Calculated properties

monoclinic hafnium(IV) oxide (space group P2₁/c), Cᵢ, spin magnetic moments of 1 and 0 μB in charge states +3 and +2, respectively, metastable in charge state +2 by DD-r2SCAN (remark: one charge is never the lowest (negative U); such barriers missed their lab check, and real ones can be far lower) -> classical electron capture barrier at charge +3 from the configuration coordinate diagram 0.65 eV, Marcus barrier for electron capture in charge state +3 0.38 eV
SiHN(C(CH₃)(NCH₃))(CH₃) on Ru(0001) by rev-vdW-DF2 -> length of the Si–H bond in the adsorbed state 1.51 Å